Task: estimate the DFT-r2SCAN result for the (0001) surface plane of Mn$_{3}$Sn (P6$_{3}$/mmc) (thickness t = 6.4 Å) (remark: doubtful: it includes the strain energy of another functional's geometry).
Answer: surface energy 1.13 J/m²

Task: estimate the PET-OMat-S (machine-learned potential) result for the (010) surface of Ni2Ge (Pnma) (5.8 Å film).
Answer: surface energy 1.56 J/m²

Q: What does MACE-MPA-0 (machine-learned potential) give for the (110) surface plane of chalcopyrite CuAlS$_{2}$ (thickness t = 5.7 Å)?
A: The surface energy is 0.47 J/m².

Q: What does DFT-PBEsol give for the (100) surface plane of cubic GeTe (thickness t = 18.0 Å)?
A: The surface energy is 0.21 J/m².

Q: What does DFT-PBE give for the (001) surface of Pb3S2Se (Immm) (6.3 Å film) (remark: doubtful: it includes the strain energy of another functional's geometry)?
A: The surface energy is 0.56 J/m².

Task: estimate the DFT-PBEsol result for the (100) surface plane of Y$_{2}$AlSi$_{2}$ (Immm) (thickness t = 6.1 Å).
Answer: surface energy 1.58 J/m²

Task: estimate the DFT (LDA) result for the (11$\bar{2}$0) surface plane of InGaNAs (P3m1) (thickness t = 7.5 Å) (remark: doubtful: it includes the strain energy of another functional's geometry).
Answer: surface energy 0.65 J/m²

Q: What does WC give for the (010) surface plane of ordered W$_{0.25}$Mo$_{0.75}$ (Cmmm) (thickness t = 8.9 Å) (remark: doubtful: it includes the strain energy of another functional's geometry)?
A: The surface energy is 3.29 J/m².

Task: estimate the DFT-PBE result for the (010) surface plane of Na$_{3}$Ag$_{2}$F$_{5}$ (Immm) (thickness t = 4.9 Å).
Answer: surface energy 0.22 J/m²

Task: estimate the DFT-PBE result for the (100) surface plane of ordered Zr$_{0.5}$Ti$_{0.5}$O$_{2}$ (C2/m) (thickness t = 10.3 Å).
Answer: surface energy 1.05 J/m²

Q: What does DFT (LDA) give for the (0001) surface of Rh2O3 (R-3c) (7.0 Å film)?
A: The surface energy is 1.94 J/m².

Q: What does DFT-PBEsol give for the (10$\bar{1}$1) surface plane of KSbO$_{3}$ (R$\bar{3}$) (thickness t = 4.5 Å)?
A: The surface energy is 0.58 J/m².